Computed values

formula  space group  case  functional  remark  energy of formation [eV]
HfZrTiN3  P3m1  neutral N vacancy (next to 3 Hf and 3 Zr), 24-atom cell, from the pure elements  PET-OMat-S (machine-learned potential)  -  3.51
AlInGa2P3As  Pm  neutral As vacancy, 32-atom cell, from the pure elements  GGA-PBEsol  -  2.57
Br3Cl3TiZr  No. 157  Va_Br^{×} center, vs. pure elements, 24 atoms/cell  LDA  doubtful: it includes the strain energy of another functional's geometry  3.86
AlCu2InO4  No. 166  Li_i^{×} center, vs. pure elements, 32 atoms/cell  GGA-PBE  -  0.07
Cd2MoWO8  P2  neutral O vacancy (site 4 of 4), 24-atom cell, from the pure elements  GGA-PBE  -  4.02
C5Si4Sn  No. 160  Va_Si^{×} center (site 2 of 4), vs. pure elements, 40 atoms/cell  GGA-PBE  doubtful: it includes the strain energy of another functional's geometry  6.71
HfTa2C3  P-3m1  neutral C vacancy (next to 6 Ta), 24-atom cell, from the pure elements  MACE-MPA-0 (machine-learned potential)  -  0.82
Ge3C  P3m1  neutral Ge interstitial, 32-atom cell, Ge-rich  GGA-PBE  -  2.55
3C-SiC  F-43m  neutral Li interstitial, 54-atom cell, Si-rich  r²SCAN  doubtful: it includes the strain energy of another functional's geometry  2.11
C4NbTa3  No. 47  Va_C^{×} center (site 1 of 3), vs. pure elements, 32 atoms/cell  GGA-PBEsol  -  0.59
HfZr4C2N3  C2/m  neutral Zr vacancy (site 2 of 2), 30-atom cell, from the pure elements  GGA-PBE  -  5.67
C3Hf2NZr2  No. 160  C_N^{×} center, vs. pure elements, 32 atoms/cell  LAK  doubtful: it includes the strain energy of another functional's geometry  1.91
LaNbO8Si2  No. 119  Va_Si^{×} center (site 2 of 2), vs. pure elements, 36 atoms/cell  LDA  doubtful: it includes the strain energy of another functional's geometry  9.31
Zr2GeSiO8  I-4  neutral O vacancy (next to 1 Si), 24-atom cell, from the pure elements  optB88-vdW  doubtful: it includes the strain energy of another functional's geometry  5.99
MoS2Te2W  No. 187  H_i^{×} center, (0001) biaxial strain ε = -0.75% (indexed on the ordered crystal's axes), 24 atoms per cell, elemental reference states  MACE-MPA-0+D3(BJ) (machine-learned potential)  -  0.12
Ca3Ag3PAs2  P3  neutral As-on-Ag antisite, 27-atom cell, from the pure elements  optB86b-vdW  doubtful: it includes the strain energy of another functional's geometry  1.53